| compound | space group | case | functional | remark | result |
|---|---|---|---|---|---|
| TiSi | Pnma | Os-for-Si substitution, chemical potentials bounded by the elemental phases or spontaneous vacancy formation, competing compounds not considered | RPBE on r2SCAN geometries | not checked against measurements | defect formation energy of dissolved Os, Ti-rich chemical potentials, bulk Os reference 0.15 eV; defect formation energy of dissolved Os, Si-rich chemical potentials, bulk Os reference 1.63 eV |
| amorphous HfSiO$_{4}$ with one added Ti atom | - | charge 0 e, most stable site in each amorphous cell, cell-averaged | PBEsol on r2SCAN geometries | not checked against measurements; a learned potential made the glass | E$_{sol}$ (ref. bulk Ti) 1.22 eV; incorporation energy relative to an isolated Ti atom -4.60 eV |
| MoP | P-6m2 | Y on Mo's site | RPBE on r2SCAN geometries | not checked against measurements | dissolution energy of Y with elemental bulk Y and Mo as reference states 0.52 eV |
| Ta2AlC | P63/mmc | Si on C's site | DFT-r2SCAN | not checked against measurements | dissolution energy of Si with bulk Si and diamond as reference states 4.16 eV |
| an extra Rh atom in amorphous MgAl2O4 | - | charge +2, Fermi level at mid-gap, mean over cells' lowest sites | DD-PBE0 on r2SCAN geometries | not checked against measurements; a learned potential made the glass | incorporation energy relative to an isolated Rh atom -1.93 eV |
| AlMo$_{3}$ | Pm-3n | Ga-for-Mo substitution, chemical potentials bounded by the elemental phases or spontaneous vacancy formation, competing compounds not considered | PBEsol on r2SCAN geometries | not checked against measurements | defect formation energy of dissolved Ga, Mo-rich chemical potentials, bulk Ga reference 1.28 eV; defect formation energy of dissolved Ga, Al-rich chemical potentials, bulk Ga reference 0.96 eV |
| ZrC | Fm-3m | Sb-for-Zr substitution | PBEsol on r2SCAN geometries | not checked against measurements | dissolution energy of Sb with elemental bulk Sb and Zr as reference states 6.42 eV |
| TiB$_{2}$ | P6/mmm | Cd-for-B substitution, chemical potentials bounded by the elemental phases or spontaneous vacancy formation, competing compounds not considered | RPBE on r2SCAN geometries | not checked against measurements; may not be converged with the cell's size | defect formation energy of dissolved Cd, Ti-rich chemical potentials, bulk Cd reference 6.69 eV; defect formation energy of dissolved Cd, B-rich chemical potentials, bulk Cd reference 8.24 eV |
| Ta$_{2}$N | P-31m | Sb-for-Ta substitution, chemical potentials bounded by the elemental phases or spontaneous vacancy formation, competing compounds not considered | PBEsol on r2SCAN geometries | not checked against measurements | defect formation energy of dissolved Sb, Ta-rich chemical potentials, bulk Sb reference 4.28 eV; defect formation energy of dissolved Sb, N-rich chemical potentials, bulk Sb reference 2.69 eV |
| TaN | P-6m2 | Ge-for-Ta substitution, chemical potentials bounded by the elemental phases or spontaneous vacancy formation, competing compounds not considered | RPBE on r2SCAN geometries | not checked against measurements | defect formation energy of dissolved Ge, Ta-rich chemical potentials, bulk Ge reference 4.20 eV; defect formation energy of dissolved Ge, N-rich chemical potentials, bulk Ge reference 2.31 eV |
| isolated Mo atom dissolved in low-density a-SiO$_{2}$ | - | charge 0 e, most stable site in each amorphous cell, cell-averaged | HSE06 on r2SCAN geometries | not checked against measurements; the glass is a bond-switching model | incorporation energy relative to an isolated Mo atom -0.64 eV |
| RhSi | Pnma | Pt on Si's site, rich limits set by the pure elements or spontaneous vacancies, ignoring other compounds | RPBE on r2SCAN geometries | not checked against measurements | defect formation energy of dissolved Pt, Rh-rich chemical potentials, bulk Pt reference 1.23 eV; defect formation energy of dissolved Pt, Si-rich chemical potentials, bulk Pt reference 2.82 eV |
| Ta | Im-3m | Os on Ta's site | RPBE on r2SCAN geometries | not checked against measurements | dissolution energy of Os, referenced to bulk Os -1.24 eV |
| TiAlN2 | I41/amd | Cl trapped at a vacancy of Al, Cl next to 6 N and 3 Ti and 1 Al, one Ti atom moved from its own site to a site of Al, including the vacancy's formation, Cl taken from Cl2 gas, removed Al referred to the pure element | RPBE on rescaled r2SCAN geometries | not checked against measurements | solution energy without ZPE correction 6.68 eV; energy of dissolution (r2SCAN ZPVE included) 6.73 eV |
| HfC | Fm-3m | Ga interstitial | optB86b-vdW on r2SCAN geometries | not checked against measurements | dissolution energy of Ga, referenced to bulk Ga 7.06 eV |
| Pd$_{2}$Si | P-62m | Ru-for-Pd substitution, most stable of the symmetry-inequivalent sites | optB86b-vdW on r2SCAN geometries | not checked against measurements | dissolution energy of Ru with elemental bulk Ru and Pd as reference states 0.83 eV |
| silicon-rich hydrogenated amorphous silicon nitride (SiN:H) with 13% H (modelled as Si52N56H16) | - | one triplet O2 molecule, at one cell's lowest site, centred 2.57 Å from the nearest atom of the undisturbed glass, closest contact O to H 2.53 Å | rev-vdW-DF2 on r2SCAN+rVV10 geometries | not checked against measurements; the glass is a bond-switching model; the search can miss sites where the gas takes an electron or reacts | E$_{sol}$ (vs. free gas, < 0 if bound) -0.23 eV |
| amorphous Na2Si2O5 | - | one H2 molecule, at one cell's lowest site, centred 2.38 Å from the nearest atom of the undisturbed glass, closest contact H to O 2.15 Å | r2SCAN+rVV10 | not checked against measurements; a learned potential made the glass | E$_{sol}$ (vs. free gas, < 0 if bound) -0.17 eV; zero-point energy correction to the solution energy 0.13 eV |
| extra Ag atom in organosilicate glass (SiCOH) with CH$_{2}$ as a quarter of its bridges | - | charge 0 e, most stable site in each amorphous cell, cell-averaged | PBEsol on r2SCAN geometries | not checked against measurements; the glass is a bond-switching model | E$_{sol}$ (ref. bulk Ag) 2.87 eV; incorporation energy relative to an isolated Ag atom -0.22 eV |
| WC | P-6m2 | Cr-for-W substitution, chemical potentials bounded by the elemental phases or spontaneous vacancy formation, competing compounds not considered | optB86b-vdW on r2SCAN geometries | not checked against measurements | defect formation energy of dissolved Cr, W-rich chemical potentials, bulk Cr reference 0.73 eV; defect formation energy of dissolved Cr, C-rich chemical potentials, bulk Cr reference 0.24 eV |
| amorphous Ti$_{35}$Al$_{15}$N$_{50}$ with one added Nb atom | - | relaxed from the largest voids, site-averaged | DFT-r2SCAN | not checked against measurements; a learned potential made the glass; an estimate, as the glass settled further at some sites | E$_{sol}$ (ref. bulk Nb) 0.40 eV |
| ZrSi$_{2}$ | Cmcm | Mn interstitial | RPBE on r2SCAN geometries | not checked against measurements | dissolution energy of Mn, referenced to bulk Mn -0.49 eV |
| amorphous Ta$_{2}$N with one added Ga atom | - | relaxed from the largest voids, site-averaged | RPBE on r2SCAN geometries | not checked against measurements; a learned potential made the glass | E$_{sol}$ (ref. bulk Ga) -0.05 eV |
| interstitial Ir in a bond-switching model of normal-density amorphous SiO$_{2}$ | - | defect charge +1, E$_{F}$ at mid-gap, mean over cells (lowest-energy site in each) | DFT-r2SCAN | not checked against measurements; the glass is a bond-switching model | E$_{sol}$ (ref. bulk Ir) 5.56 eV; incorporation energy relative to an isolated Ir atom -1.54 eV |